Simulation summary

At the r²SCAN+D3(BJ)-ATM level, the (110) surface of Ba2Ir3O8 in C2/m (5.6 Å film) shows a work function Φ of 3.22 eV.